First-principles data

crystal; space group; system; theory; remark; result
Bi1 In2 Sb1 Te6; Cm; Cd on the In site (site 2 of 2), 1 in 6; PBE+D3(BJ); -; theoretical highest occupied to lowest unoccupied eigenvalue gap 0.000 eV
WSSe; P3m1; P substituting for S (site 2 of 4), 1 in 12; rev-vdW-DF2; -; theoretical highest occupied to lowest unoccupied eigenvalue gap 0.000 eV
As1 Au1 Sr1; Cmcm; Sn on the As site, under +3% of biaxial strain in the (10-10) plane (on the ordered crystal's own axes), 1 in 8; PBE+D3(BJ)-ATM; -; theoretical highest occupied to lowest unoccupied eigenvalue gap 0.000 eV
Ge1 Si1; Pnma; N on the Ge site, 1 in 16; HSE03; -; theoretical highest occupied to lowest unoccupied eigenvalue gap 0.000 eV
In4Al2As3Sb3; P3m1; neutral In vacancy (site 3 of 4), 36-atom cell; PBEsol; -; theoretical highest occupied to lowest unoccupied eigenvalue gap 0.000 eV
Li1 Na2 O4 Sb1; P-6m2; under -1% of biaxial strain in the (0001) plane (on the ordered crystal's own axes); revTPSS; -; theoretical highest occupied to lowest unoccupied eigenvalue gap 0.000 eV
lead(IV) sulfide; Ibam; In on the Pb site, under +1% of biaxial strain in the (100) plane, 12.5% In; PBEsol; -; theoretical highest occupied to lowest unoccupied eigenvalue gap 0.000 eV
Ge1 S1 Sn2 Te2; P3m1; Ga on the Ge site, 1 in 4; PBEsol; -; theoretical highest occupied to lowest unoccupied eigenvalue gap 0.000 eV
Cd3Hg3Se5Te; P3m1; In substituting for Hg (site 1 of 3), 11.1% In; r²SCAN; -; theoretical highest occupied to lowest unoccupied eigenvalue gap 0.000 eV
silicon-XII; -; substitutional Ge dopant (site 2 of 2), 1 in 32; revPBE; -; theoretical highest occupied to lowest unoccupied eigenvalue gap 0.000 eV
β-NaFeO2-type magnesium silicon nitride; -; neutral N vacancy defect (site 1 of 2), 32-atom cell; PBE0+D4; -; "theoretical highest occupied to lowest unoccupied eigenvalue gap 2.069 eV; net spin magnetic moment per cell 1 μ_B; highest spin magnetic moment among all atomic sites 0.067 μ_B"
Sr; Fm-3m; La substituting for Sr, 12.5% La; HSE06; doubtful: the moment doesn't fit the electron count, so bands are partly filled on this k-mesh; "theoretical highest occupied to lowest unoccupied eigenvalue gap 0.000 eV; net spin magnetic moment per cell 1.5 μ_B; highest spin magnetic moment among all atomic sites 0.698 μ_B"
C1 Ge2 Si3; P3m1; -; LDA; -; theoretical highest occupied to lowest unoccupied eigenvalue gap 0.000 eV
As1 Ga1 In1 P1; Cm; Te on the As site (next to 3 Ga and 1 In), 25% Te; PBE; -; theoretical highest occupied to lowest unoccupied eigenvalue gap 0.000 eV
InGaSeTe; P3m1; P substituting for Te (next to 3 In), 25% P; HSE06; doubtful: the step to a band edge, which was taken from another method's bands, may not hold here; theoretical highest occupied to lowest unoccupied eigenvalue gap 0.000 eV
Cd8 S7 Se1; Cmmm; P on the S site (site 2 of 3), 14.3% P; PBEsol; -; theoretical highest occupied to lowest unoccupied eigenvalue gap 0.000 eV
CuPt-type InGaAs2; -; Cd on the Ga site, 1 in 7; PBEsol; -; theoretical highest occupied to lowest unoccupied eigenvalue gap 0.000 eV
Bi1 Sb3 Se2 Te4; Cm; neutral Sb-on-Te antisite (site 1 of 4), 30-atom cell; revPBE+D3(BJ); -; theoretical highest occupied to lowest unoccupied eigenvalue gap 0.000 eV
Ge1 Si5; Cmc2_1; P on the Ge site, 25% P; PBE; -; theoretical highest occupied to lowest unoccupied eigenvalue gap 0.000 eV
ZrTiS4; P-3m1; neutral Zr vacancy, under +1% of biaxial strain in the (0001) plane, 24-atom cell; HSE06; doubtful: the moment doesn't fit the electron count, so bands are partly filled on this k-mesh; "theoretical highest occupied to lowest unoccupied eigenvalue gap 0.000 eV; net spin magnetic moment per cell 1 μ_B; highest spin magnetic moment among all atomic sites 0.124 μ_B"
rhombohedral graphite (C); R-3m; under -0.75% of biaxial strain in the (0001) plane; GFN1-xTB (tight binding); -; theoretical highest occupied to lowest unoccupied eigenvalue gap 0.015 eV
rhombohedral K2Sn2O3; R-3m; Sb on the Sn site, 1 in 8; r²SCAN; -; theoretical highest occupied to lowest unoccupied eigenvalue gap 0.000 eV
Ge7 Si1; P3m1; B on the Si site, 1 in 4; PBEsol; -; theoretical highest occupied to lowest unoccupied eigenvalue gap 0.000 eV
Ge1 S1 Se3 Sn1; -; Al on the Ge site in a sheet, 25% Al; PBEsol; -; theoretical highest occupied to lowest unoccupied eigenvalue gap 0.000 eV
Ge7 Si5; P3m1; Sb on the Si site (site 4 of 5), 1 in 15; PBEsol; -; theoretical highest occupied to lowest unoccupied eigenvalue gap 0.000 eV
Al1 As3 Ga2 In3 P3; P31m; neutral H interstitial, 36-atom cell; LDA; -; theoretical highest occupied to lowest unoccupied eigenvalue gap 0.000 eV
In4 S2 Se1 Te1; P3m1; neutral In-on-S antisite (site 1 of 2), 32-atom cell; HSE06; -; "theoretical highest occupied to lowest unoccupied eigenvalue gap 0.000 eV; highest spin magnetic moment among all atomic sites 0.120 μ_B"
Al1 In3 N4; R3m; neutral Al-on-In antisite (site 3 of 3), 32-atom cell; PBE+D3(BJ); -; theoretical highest occupied to lowest unoccupied eigenvalue gap 0.117 eV
Cl4 Mg1 Zn1; P-4m2; Se on the Cl site (next to 2 Zn), 12.5% Se; PBE0@PBE; -; "theoretical highest occupied to lowest unoccupied eigenvalue gap 2.799 eV; net spin magnetic moment per cell 1 μ_B; highest spin magnetic moment among all atomic sites 0.375 μ_B"
Cd1 Hg5 S5 Se1; P3m1; Br on the S site (site 3 of 5), 1 in 15; r²SCAN; -; theoretical highest occupied to lowest unoccupied eigenvalue gap 0.000 eV
lithium bromide; I4/mmm; neutral H interstitial, under +2% of biaxial strain in the (001) plane, 32-atom cell; B3LYP; -; "theoretical highest occupied to lowest unoccupied eigenvalue gap 3.166 eV; net spin magnetic moment per cell 1 μ_B; highest spin magnetic moment among all atomic sites 0.323 μ_B"
Hf3 Se8 Zr1; P-4m2; Cl on the Se site (site 1 of 4), 12.5% Cl; PBE; -; theoretical highest occupied to lowest unoccupied eigenvalue gap 0.000 eV